First-principles data

[HISS] rhombohedral Ag1 Br6 Cu1 (R3̄, no. 148) (remark: doubtful: a missing or small moment may come from starting with too little spin, or none): lowest zone-center optical phonon frequency (negative if imaginary) = -128.2 cm-1
[HISS] Y2MnRu3Si4 (C222) (remark: doubtful): V/N = 16.5 Å^3/atom
[r2SCAN] monoclinic Al3 As1 Ga1 N3 (Cm, no. 8): formation energy per atom = -0.79 eV per atom
[r2SCAN] Sr2Lu2Cu2Se3S3 (Cm): lowest zone-center optical phonon frequency (negative if imaginary) = 52.47 cm-1, mean clamped-ion dielectric constant = 6.388, direction-averaged n(0) = 2.527
[HSE06] trigonal Al2 Lu1 Si2 (P3̄m1, no. 164), -0.8% equibiaxial strain in (0001): V/N = 19.2 Å^3/atom
[HISS] orthorhombic Bi1 In1 O4 (Cmmm, no. 65), under biaxial strain of +1.5% in the (001) plane, other dimensions fixed: calculated band gap = 1.92 eV
[mTASK] triclinic As2 Cu1 Mn2 O8 (P1̄, no. 2), fixed CuZn₂As₂O₈ cell: magnetization M = 0.85 μ_B/atom
[HSE06] orthorhombic Al1 As4 Ga2 In1 (Amm2, no. 38), -1% [100] uniaxial strain: calculated band gap = 1.12 eV
[PBEsol] CaSr3S4 (P4/mmm) (remark: without LO-TO splitting): highest optical phonon frequency at Γ = 278 cm-1
[PET-MAD-S 1.6 (machine-learned potential)] InGa3P2Sb2 (P-4m2): modulus of rigidity (Hill average) = 34.17 GPa, Young's modulus E in the Hill approximation = 85.80 GPa, C11 = 108.7 GPa, C12 = 22.60 GPa, C13 = 43.49 GPa, C33 = 89.94 GPa
[HSE06+D3(BJ)] trigonal As3 P1 (P3̄m1, no. 164): formation energy per atom = 0.08 eV per atom
[SG4] tetragonal Cl6 Ir1 Li1 Rb2 (I4/m, no. 87): calculated band gap = 1.38 eV
[HSE06] tetragonal Ga1 Na1 Rh1 (P4/nmm, no. 129): V/N = 21.0 Å^3/atom
[WC] MgO2 (Pa-3), -3% uniaxial strain along [001] (remark: without LO-TO splitting): highest optical phonon frequency at Γ = 897 cm-1
[PET-OMat-S (machine-learned potential)] rhombohedral Mg4 S1 Se2 Te1 (R3m, no. 160): V/N = 27.7 Å^3/atom
[PBEsol] monoclinic Br1 Cl1 H2 K4 (P2/m, no. 10), pressure: 4 GPa: V/N = 23.0 Å^3/atom
[MACE-MPA-0 (machine-learned potential)] tetragonal Au1 Li1 O2 Te2 Y2 (P4̄m2, no. 115): V/N = 20.1 Å^3/atom
[r2SCAN] orthorhombic Ag1 Sn1 Y2 (Amm2, no. 38): formation energy per atom = -0.62 eV per atom
[RPA@r2SCAN] tetragonal Li5 O1 P1 (P4/mmm, no. 123): formation energy per atom = -1.17 eV per atom
[GFN1-xTB (tight binding)] Sn2GeSi (Pmm2), at 2 GPa: V/N = 26.9 Å^3/atom
[PBEsol] Ru5TiSi4 (P4/mmm) (remark: without LO-TO splitting): highest optical phonon frequency at Γ = 464 cm-1
[SevenNet-0 (machine-learned potential)] orthorhombic Bi1 Ga2 O8 P1 (Cmmm, no. 65): V/N = 10.6 Å^3/atom
[PET-OMat-S (machine-learned potential)] tetragonal C6 Pb1 Si5 (P4̄m2, no. 115): C44 = 163.9 GPa, νH = 0.183, longitudinal acoustic velocity (polycrystalline average) = 8.656 km/s, speed of sound (shear waves, polycrystal) = 5.390 km/s, Debye temperature from elastic wave velocities = 781.1 K
[r2SCAN] tetragonal Cd1 Hg1 S4 Zn2 (P4̄2m, no. 111): CBM effective mass = 0.14 mₑ
[PBEsol] tetragonal Al5 Ti2 Zr1 (I4/mmm, no. 139): V/N = 16.4 Å^3/atom
[PBEsol] cubic Ru1 Ta3 (Fm3̄m, no. 225), fixed Ta₃Nb cell: EPC constant λ = 0.288, electron MFP at room temperature = 9.989 nm
[PBEsol] δ-NiIn (Pm3̄m, no. 221): bulk modulus B = 138 GPa
[PBEsol] rhombohedral Br4 Ra1 Sr1 (R3̄m, no. 166), +3% equibiaxial strain in (0001): strain energy per atom = 6.362 meV atom⁻¹, half-trace of the in-plane stress tensor (compression negative) = 0.935 GPa
[PBEsol] monoclinic As2 H2 K3 Rb1 Zn2 (Pm, no. 6), -3.6% [001] uniaxial strain: lowest zone-center optical phonon frequency (negative if imaginary) = 47.23 cm-1, mean clamped-ion dielectric constant = 6.066, direction-averaged n(0) = 2.463
[HSE06] monoclinic Ir1 Sr2 Zn1 (Cm, no. 8): V/N = 33.2 Å^3/atom
[PBEsol] chalcopyrite cadmium tin diphosphide: calculated band gap = 0.36 eV [expt.: band gap = 1.17 eV (chalcopyrite, direct, lowest interband transition A)]
[r2SCAN+D3(BJ)-ATM] rhombohedral At1 O6 Rb1 Sr2 (R3̄, no. 148): directional harmonic mean hole mass ⟨1/mh*⟩⁻¹ = 2.858 mₑ